Ra3Co(CN)3 (space group P63/m) by DFT (r2SCAN) => lattice thermal conductivity in its best direction at 300 K by the Boltzmann equation in r2SCAN 4.07 W/(m K)
HfZr2N4 (space group Pnma), temperature: 300 by DFT (r2SCAN) => lattice thermal conductivity in its best direction at 300 K by the Boltzmann equation in r2SCAN 14.62 W/(m K), mean lattice thermal conductivity with one isotope of each element at 300 K by the Boltzmann equation in r2SCAN 8.92 W/(m K), share of the heat-carrying phonons' scattering that is by four-phonon collisions at 300 K by the Boltzmann equation in r2SCAN 7.8 %, free path beyond which half of the heat is carried at 300 K by the Boltzmann equation in r2SCAN 13.0 nm, lattice thermal conductivity along a at 300 K by the Boltzmann equation in r2SCAN 5.60 W/(m K), lattice thermal conductivity along b at 300 K by the Boltzmann equation in r2SCAN 14.62 W/(m K)